DFT results

La2Rh3CuAl4 [P-4m2], Ni on the Cu site (Ni_Cu), substituted fraction x = 1/4 by r²SCAN → N(E) within ~0.4 eV of EF 0.686 states/eV per atom
KIrSe2 [R-3m] by GGA-PBEsol → C13 36.12 GPa, C33 65.08 GPa, C44 29.12 GPa, Poisson's ratio (Hill) 0.265, polycrystalline longitudinal sound velocity 3.844 km/s, transverse wave speed cT in a polycrystalline solid 2.174 km/s
MnPd6In [P4/mmm] by r²SCAN+rVV10 → N(E) within ~0.4 eV of EF 0.732 states/eV per atom, spin polarisation of the electronic states near the Fermi level -7.53 %, largest atomic spin magnetic moment 4.201 μB
MgSn2As2(11-20) slab [R-3m], 8.1 Å slab by GGA-PBEsol → N(E) within ~0.2 eV of EF 0.186 states/eV per atom
Ni2As [Fm-3m], Fe substituting for Ni, 1 in 16 by LDA (remark: doubtful: it includes the strain energy of another functional's geometry) → substitution energy E_sub 0.20 eV
AgMnBr3 [C2/m] by r²SCAN → ΔEf -1.03 eV atom⁻¹
SnGe2Te3 [P3m1], Sb on the Te site (Sb_Te) (site 3 of 3), 8.33% Sb-doped by HSE → theoretical max. energy gap near EF 0.302 eV, theoretical energy separation between the highest filled and lowest empty states 0.000 eV
MgIn2As2 [P63/mmc] by HSE → theoretical energy band gap 0.00 eV
Hf3VN4 [Pm-3m] by r²SCAN+D3(BJ) (remark: not the ground state) → theoretical energy band gap 0.00 eV
Zr2TiS3Se3 [Cm], free-standing 2D crystal, 2-layer stack by r²SCAN+D3(BJ) → cleavage energy 0.37 J/m²
Ti3Ge2(100) slab [P4/mbm], 13.5 Å slab by MACE-MPA-0 (machine-learned potential) → surface energy per unit area 2.17 J/m²
Ca2Cu3AlGe4 [P-4m2], neutral interstitial O (O_i), relative to the pure elements, supercell of 30 atoms by AM05 (remark: doubtful: it includes the strain energy of another functional's geometry) → E_f -2.05 eV
Zr3Co8In [P3m1], Hf on the Zr site (Hf_Zr) (next to 12 Co and 4 Zr), 16.7% Hf-doped by HSE → N(E) within ~0.4 eV of EF 0.409 states/eV per atom, spin polarisation of the electronic states near the Fermi level 2.27 %, net μ_spin per cell 25.14 μB, largest atomic spin magnetic moment 2.066 μB
MgGeP2 [P-4m2], Sb on the P site (Sb_P), substituted fraction x = 1/16 by HSE → theoretical max. energy gap near EF 0.603 eV, theoretical energy separation between the highest filled and lowest empty states 0.603 eV; vs measured: undoped MgGeP2 (sphalerite, F-43m): band gap 2.0 eV
CeO2, (111) film, about 9 Å thick, with S for the outermost O by HISS → theoretical direct gap Eg,dir 2.689 eV
BaAuSn3 [I4mm], In on the Au site (In_Au), substituted fraction x = 1/5 by rev-vdW-DF2 → N(E) within ~0.4 eV of EF 0.358 states/eV per atom